[DFT (r2SCAN)] PbSbNO2 (space group P4/mmm): density ρ = 9.370 g/cm³, nearest-neighbor distance averaged over all atoms = 2.193 angstrom, cell parameter a = 4.048 angstrom, lattice constant c = 4.054 angstrom, mean Sb-site bond distance (CN = 6) = 2.025 angstrom
[DFT (r2SCAN)] HgMn3Se3Te (space group P3m1), spins alternating (11-20) planes: density ρ = 5.510 g/cm³, nearest-neighbor distance averaged over all atoms = 2.586 angstrom